Computed values

| compound | system | method | remark | CTL (+2/0) relative to the m-HfO2 VBM [eV] |
|---|---|---|---|---|
| O vacancy near the interface of monoclinic HfO2 with its (001) face on amorphous SiO2 | at a depth of 2.0 Å in amorphous SiO2 from interface 1, 2-fold coordinated by Si | TASK | one site in one model; a nearby site is lower; a lower state of another sort isn't counted; the same calculation in HSE06 missed its lab check | 3.32 |